| crystal | space group | case | method | result |
|---|---|---|---|---|
| SnWO5 | Pmc21 | -2% uniaxial strain along [001] | DFT (PBEsol) | softest optical mode frequency at q = 0 (negative if unstable) 36.98 cm⁻¹; average ε∞ 3.937; directionally averaged long-wavelength refractive index 1.984 |
| LaPdFeGe2 | F222 | -2.4% biaxial strain in the (001) plane | DFT (PBEsol) | magnetization M 0.0 μB/atom |